Computed values

According to DFT (r2SCAN), Zr4W5Mo3 [R-3m] has a crystal density of 11.81 g/cm3, an energy above the lowest-energy combination of other phases of 1 meV per atom, a cohesive energy of 6.76 eV/atom and a total DOS at the Fermi energy of 0.47 per eV per atom.
At the r²SCAN+rVV10 level, Bi2SnPt2Rh [P-3m1] shows a net spin moment of 0.00 μ_B/atom.
According to the study of a defect (r²SCAN, against HSE06's band edges), the Ca_La defect in Ir2La2BaH12Te [C2/m] has a ΔHf of the defect at EF = E_VBM + Eg/2 in its most favorable growth limit of 1.17 eV.
According to hybrid DFT (HSE06), CeTi14Sn4TcO40 [P-1] has a theoretical Eg of 2.74 eV.
According to DFT (r2SCAN), Cu5BaSi3 [Cmcm] has an atomic volume of 16.0 Å3/atom.
According to hybrid DFT (HSE06), Mn15TlS15Cl [R3m] has an atomic volume of 18.4 Å3/atom.
According to r²SCAN+U+rVV10, CuLuO3 [Pnma] has a net spin moment of 0.00 μ_B/atom.
According to DFT (r2SCAN), TaLaO4 (010) [C2/c] (against: InP) has an ionisation potential from a semi-local functional of 7.17 eV and an E_vac − E_CBM (semilocal DFT) of 2.57 eV.
According to DFT (r2SCAN), AlCo6Fe5 [Immm] has a net spin moment of 2.07 μ_B/atom.
At the hybrid DFT (HSE06) level, Nb9O25P [C2] shows a theoretical Eg of 3.71 eV.
According to DFT (r2SCAN), Sc7LuLa8SbAsSe12S8Br2 (10-2) [P1] has a surface energy of 0.65 J m⁻².
At the DFT (r2SCAN) level, Ca9W2O9 [P4/nmm] shows an energy above the lowest-energy combination of other phases of 86 meV per atom and a total DOS at the Fermi energy of 0.06 per eV per atom.